Calculated properties

r2SCAN+rVV10 predicts that a single Mg adatom on suspended graphene containing a H-passivated divacancy, one H on each of its 4 edge atoms (at its adsorption site) has a shortest magnesium–hydrogen distance of 3.60 angstrom.